When an In atom (bonded to 6 O; 3.91 Å from the defect) at an O vacancy holding two H (charge +2; as one H on metal and a hydroxyl; the missing O was bonded to 2 In and 1 Ga; nearest metals Ga at 1.9 Å, In at 2.7 Å, Ga at 3.0 Å, Ga at 3.2 Å and In at 3.4 Å) in amorphous oxide of In and Ga in the atomic ratio 1:2 is calculated with HSE06 on r2SCAN geometries (remark: such values missed their lab check, which had only other elements; a learned potential made the glass), the nuclear quadrupole interaction constant C_Q(¹¹⁵In) is -201 MHz.